r2SCAN+rVV10 run on bare Mo(110), MoO2Cl2 adsorbed on a full inhibitor layer of (dimethylamino)dimethyl(3,3,3-trifluoropropyl)silane (bound by SiMe2(C2H4CF3)(NMe2) → SiC7H15NF3* + ½ H2; 2.0 per nm²), less one molecule per cell,, 1.54 nm² cell finished: shortest distance from the molecule's Mo to the surface's Mo = 2.48 Å, height of the precursor's Mo above the undisturbed layer's top heavy atom = -4.3 Å, net Bader charge of the adsorbed molecule = -2.58 e
r2SCAN+rVV10 run on bare ruthenium(0001), reaction [C4H9S]* + SiH(NMe2)3 → NMe2* + [C4H9S]SiH(NMe2)2 (SiH(NMe2)3 = tris(dimethylamino)silane) at a full inhibitor layer of butanethiol (bound by BuSH → C4H9S* + ½ H2; 5.7 per nm²), less one molecule per cell,, surface cell area 1.57 nm² (remark: not checked against measurements; from a constrained structure, not a true saddle) finished: transition-state energy (relative to the separated reactants) = 3.87 eV, activation barrier (from the adsorbed state) = 4.47 eV
transition-state theory on r2SCAN+rVV10 run on bare copper(111), tricarbonyl(trimethylenemethane)ruthenium adsorbed on a full inhibitor layer of 1,3-diisopropylimidazol-2-ylidene (bound by IiPr → IiPr*; 1.3 per nm²), less one molecule per cell,, surface cell area 1.48 nm² (remark: not checked against measurements; with estimated vibrations) finished: Arrhenius activation energy of molecular desorption (250 °C) = 1.13 eV, log10 of the prefactor of molecular desorption in s⁻¹ (250 °C) = 18.1, log10 of the rate constant of molecular desorption in s⁻¹ (150 °C) = 4.6, log10 of the rate constant of molecular desorption in s⁻¹ (250 °C) = 7.2, log10 of the rate constant of molecular desorption in s⁻¹ (350 °C) = 8.9
transition-state theory on r2SCAN+rVV10 run on bare TiN(100), reaction Si2Cl6 → SiCl3* + SiCl3* at a full inhibitor layer of aniline (bound by aniline → C6H6N* + ½ H2; 4.5 per nm²), 1.78 nm² cell, gas at 10 Pa (remark: not checked against measurements; a higher saddle may lie on the way; a product has no bond to the surface, and might desorb; its electronic state is in doubt; other bonds change too; the inhibitors move aside, over an unknown barrier; the product can fall back, so it assumes a further step that takes 1 s; with estimated vibrations) finished: log10 of the net rate per site in s⁻¹, ignoring competing reactions (250 °C) = -37.8, log10 of the net rate per site in s⁻¹, ignoring competing reactions (400 °C) = -32.5, log10 of the net rate per site in s⁻¹, ignoring competing reactions (550 °C) = -29.1
r2SCAN+rVV10 run on amorphous HfO₂ with 6.7 OH/nm², reaction Hf(NMe2)4 → HfC8H24N4(H)* (in which the surface's O-H bond parts, with what it took from the surface in brackets; Hf(NMe2)4 = tetrakis(dimethylamido)hafnium) at a full inhibitor layer of dichlorodimethylsilane (bound by SiMe2Cl2 + H* → SiC2H6Cl* + HCl; 3.3 per nm²), less one molecule per cell,, surface cell area 1.19 nm² (remark: one patch of a glass that a learned potential made) finished: reacting N-H distance at the transition state = 1.30 Å, reacting O-H distance at the transition state = 1.24 Å
r2SCAN+rVV10 run on amorphous WO3 with 4.1 OH per nm² (a model of tungsten's native oxide), carrying the product of O-H* + Ru(tmm)(CO)3 → O-Ru(CO)3(tmm·H)*, reaction Ru(CO)3(tmm·H)* + H2 → RuH(CO)3(tmm·H)* + H* (with that H on an atom that held the fragment), 1.46 nm² cell (remark: not checked against measurements; one patch of a glass that a learned potential made) finished: activation barrier (from the adsorbed state) = 1.21 eV, transition-state energy (relative to the separated reactants) = 1.13 eV
transition-state theory on optB88-vdW//r2SCAN+rVV10 run on dimerized Si(100)-(2×1) slab bearing one NH₂ per dimer along one side of the row and one H per dimer along the other, reaction [C4H9S]* + Hf(NMe2)4 → NMe2* + [C4H9S]Hf(NMe2)3 (Hf(NMe2)4 = tetrakis(dimethylamido)hafnium) at a full inhibitor layer of butanethiol (bound by BuSH + NH2* → C4H9S* + NH3; 3.4 per nm²), less one molecule per cell,, 1.18 nm² surface unit cell, gas-phase pressure of 10 Pa (remark: not checked against measurements; from a constrained structure, not a true saddle; the separated products may be too high; with estimated vibrations) finished: log10 of the net rate per site in s⁻¹, ignoring competing reactions (150 °C) = -6.3, log10 of the net rate per site in s⁻¹, ignoring competing reactions (250 °C) = -6.4, log10 of the net rate per site in s⁻¹, ignoring competing reactions (350 °C) = -6.4
transition-state theory on r2SCAN+rVV10 run on bare W(110), reaction [C6H6N]* + HfCp2Cl2 → Cl* + [C6H6N]Hf(C5H5)2Cl* (HfCp2Cl2 = dichlorobis(cyclopentadienyl)hafnium) at a full inhibitor layer of aniline (bound by aniline → C6H6N* + ½ H2; 2.7 per nm²), less one molecule per cell,, 1.48 nm² cell, gas at 10 Pa (remark: not checked against measurements; from a constrained structure, not a true saddle; with estimated vibrations) finished: log10 of the prefactor of the reaction from the adsorbed state in s⁻¹ (250 °C) = 13.1, log10 of the rate constant of the reaction from the adsorbed state in s⁻¹ (250 °C) = -3.8
transition-state theory on optB88-vdW//r2SCAN+rVV10 run on bare rhodium(111), reaction MoO2Cl2 → MoOCl2* + O* at a full inhibitor layer of aniline (bound by aniline → C6H6N* + ½ H2; 3.0 per nm²), 0.99 nm² surface unit cell, gas-phase pressure of 10 Pa (remark: not checked against measurements; an unconfirmed saddle; its electronic state is in doubt; r2SCAN+rVV10's magnetism here may be an artefact; the product can fall back, so it assumes a further step that takes 1 s; with estimated vibrations) finished: log10 of the net rate per site in s⁻¹, ignoring competing reactions (250 °C) = -12.0, log10 of the net rate per site in s⁻¹, ignoring competing reactions (400 °C) = -12.3, log10 of the net rate per site in s⁻¹, ignoring competing reactions (550 °C) = -12.4
transition-state theory on r2SCAN+rVV10 run on amorphous SiO₂ with 4.1 OH/nm², reaction Ru(PhEt)(Et-chd) → Ru(PhEt)* + Et-chd (Ru(PhEt)(Et-chd) = (1-ethyl-1,4-cyclohexadiene)(ethylbenzene)ruthenium) at a full inhibitor layer of (dimethylamino)trimethylsilane (bound by SiMe3(NMe2) + H* → SiC3H9* + C2H7N; 2.8 per nm²), 1.45 nm² surface unit cell, gas-phase pressure of 10 Pa (remark: not checked against measurements; a higher saddle may lie on the way; crowded by its periodic images; from a constrained structure, not a true saddle; one patch of a glass that a learned potential made; the constraint may raise the top; the slab has a lower form; the true top may be higher; with estimated vibrations) finished: log10 of the rate constant of the reaction from the adsorbed state in s⁻¹ (250 °C) = -24.2
transition-state theory on ωB97M-V//r2SCAN+rVV10 run on fully H-covered 4H-SiC(0001) with one adatom on each top Si site, methoxo(methyl)bis(methylcyclopentadienyl)hafnium adsorbed, surface cell area 0.98 nm² (remark: not checked against measurements; on the hexagonally stacked one of this polytype's two terraces) finished: log10 of the rate constant of molecular desorption in s⁻¹ (150 °C) = 9.9, log10 of the rate constant of molecular desorption in s⁻¹ (250 °C) = 11.5, log10 of the rate constant of molecular desorption in s⁻¹ (350 °C) = 12.5
optB88-vdW//r2SCAN+rVV10 run on bare cubic TaN(100), distorted, reaction MoCl5 → MoCl4* + Cl* at a full inhibitor layer of pyridine (bound by pyridine → C5H4N* + ½ H2; 5.2 per nm²), less one molecule per cell,, surface cell area 1.54 nm² (remark: not checked against measurements; its electronic state is in doubt; the ideal slab's distortion is peculiar to this cell) finished: reaction energy (from the separated reactants to the adsorbed products) = -2.55 eV
transition-state theory on r2SCAN+rVV10 run on amorphous MoO₃ with 4.1 OH/nm² (model of the native oxide on Mo), reaction O-[C4H12NSi]* + MoO2Cl2 → O-MoO2Cl* + [C4H12NSi]Cl at a full inhibitor layer of bis(dimethylamino)dimethylsilane (bound by SiMe2(NMe2)2 + H* → SiC4H12N* + C2H7N; 2.0 per nm²), less one molecule per cell,, 1.46 nm² surface unit cell, gas-phase pressure of 10 Pa (remark: not checked against measurements; one patch of a glass that a learned potential made; with estimated vibrations) finished: log10 of the prefactor of the reaction from the adsorbed state in s⁻¹ (400 °C) = 12.0, log10 of the rate constant of the reaction from the adsorbed state in s⁻¹ (400 °C) = 2.0
transition-state theory on r2SCAN+rVV10 run on bare platinum(111), tricarbonyl(trimethylenemethane)ruthenium adsorbed on a full inhibitor layer of 3-hexyne (bound by hexyne → C6H9* + ½ H2; 3.0 per nm²), less one molecule per cell,, 1.67 nm² surface unit cell, gas-phase pressure of 10 Pa (remark: not checked against measurements; it binds more strongly between the inhibitors; rates may be too high at low temperature; with estimated vibrations) finished: log10 of the equilibrium fractional coverage by the intact molecule, ignoring reactions (250 °C) = -8.2
rev-vdW-DF2//r2SCAN+rVV10 run on amorphous Al2O3 with 7.2 OH per nm², reaction O-H* + MoCl5 → O-MoCl4* + HCl at a full inhibitor layer of FC6H4NH2 (bound by FC6H4NH2 + OH* → C6H5NF* + H2O; 3.6 per nm²), less one molecule per cell,, 1.11 nm² cell (remark: not checked against measurements; one patch of a glass that a learned potential made; the slab has a lower form) finished: transition-state energy (relative to the separated reactants) = -0.21 eV, activation barrier (from the adsorbed state) = 0.62 eV, shift of the transition-state energy by the inhibitor (inhibited less uninhibited surface, each at its best site) = 0.80 eV
transition-state theory on r2SCAN+rVV10 (no better than guessing on published processes) run on TiN(111), with a full layer of NH in the places of the next N versus amorphous SiO2 with 4.1 OH per nm², initial uptake of (cyclopentadienyl)tris(dimethylamido)hafnium with no inhibitor, precursor pressure at the surface 10 Pa (remark: this method missed its lab check on sticking probabilities; first steps on ideal surfaces, not a film's selectivity; one patch of a glass that a learned potential made; the slab has a lower form; this approach missed its lab check on selectivity; uptake on NH-covered TiN may be too high) finished: log10 of the uptake rate on NH-covered TiN over that on SiO2 (150 °C) = -19.5, log10 of the uptake rate on NH-covered TiN over that on SiO2 (250 °C) = -17.6, log10 of the uptake rate on NH-covered TiN over that on SiO2 (350 °C) = -16.2